DFT results

- monoclinic PdTa2O7 in P2_1/c, #14: r2SCAN+rVV10 density ρ 8.49 g cm⁻³, energy relative to competing phases 14 meV atom⁻¹, cohesive energy (E_coh) 6.44 eV atom⁻¹
- tetragonal ordered GaSb0.5P0.5 in I-42d, #122: DFT (r2SCAN) density ρ 5.03 g cm⁻³, energy relative to competing phases 37 meV atom⁻¹, cohesive energy (E_coh) 3.25 eV atom⁻¹
- orthorhombic Sr2Y2CP2 in Cmce, #64: DFT (r2SCAN) density ρ 4.03 g cm⁻³, cohesive energy (E_coh) 4.82 eV atom⁻¹, density of states at the Fermi energy 0.043 per eV per atom
- orthorhombic RbBeSb in Cmce, #64: DFT (r2SCAN) density ρ 3.40 g cm⁻³, energy relative to competing phases 243 meV atom⁻¹, cohesive energy (E_coh) 2.51 eV atom⁻¹
- TmFeO3 in Pnma: r2SCAN+U density ρ 8.27 g cm⁻³, energy relative to competing phases -24 meV atom⁻¹ [expt.: density = 8.155 g/cm³ (single crystal, X-ray density, X-ray diffraction)]
- CuGe2O5 in Pmma: DFT (r2SCAN) density ρ 4.59 g cm⁻³, energy relative to competing phases 70 meV atom⁻¹, cohesive energy (E_coh) 4.72 eV atom⁻¹
- YSc2Ge in P42/n: DFT (r2SCAN) density ρ 4.39 g cm⁻³, energy relative to competing phases 122 meV atom⁻¹, cohesive energy (E_coh) 4.53 eV atom⁻¹, density of states at the Fermi energy 0.75 per eV per atom
- Ni2FeSbO6 in R3: r2SCAN+U density ρ 6.16 g cm⁻³, energy relative to competing phases 32 meV atom⁻¹
- rhombohedral ScMoN2 in R-3m, #166, no spin: DFT (r2SCAN) density ρ 6.71 g cm⁻³, cohesive energy (E_coh) 6.10 eV atom⁻¹, density of states at the Fermi energy 0.353 per eV per atom
- monoclinic calcium metavanadate in C2/m, #12: r2SCAN+rVV10 density ρ 3.26 g cm⁻³, energy relative to competing phases -7 meV atom⁻¹, cohesive energy (E_coh) 6.07 eV atom⁻¹
- orthorhombic K2VO2S in Cmcm, #63: r2SCAN+rVV10 density ρ 2.98 g cm⁻³, energy relative to competing phases 42 meV atom⁻¹, cohesive energy (E_coh) 4.65 eV atom⁻¹
- Al2TiTe5 in Cmcm: r2SCAN+rVV10 density ρ 4.65 g cm⁻³, energy relative to competing phases 67 meV atom⁻¹, cohesive energy (E_coh) 3.69 eV atom⁻¹, density of states at the Fermi energy 0.24 per eV per atom
- orthorhombic ScFe in Pmc2_1, #26: DFT (r2SCAN) density ρ 4.88 g cm⁻³, energy relative to competing phases 38 meV atom⁻¹, cohesive energy (E_coh) 4.43 eV atom⁻¹, density of states at the Fermi energy 0.63 per eV per atom
- Hf2V3Ga in P63/mmc: DFT (r2SCAN) density ρ 9.58 g cm⁻³, energy relative to competing phases 12 meV atom⁻¹, density of states at the Fermi energy 0.91 per eV per atom
- monoclinic HfMoO4 in Pc, #7: r2SCAN+U density ρ 8.86 g cm⁻³, energy relative to competing phases 25 meV atom⁻¹
- ZrTa2C2 in P-3m1: DFT (r2SCAN) density ρ 11.61 g cm⁻³, energy relative to competing phases 106 meV atom⁻¹, cohesive energy (E_coh) 8.08 eV atom⁻¹, density of states at the Fermi energy 0.33 per eV per atom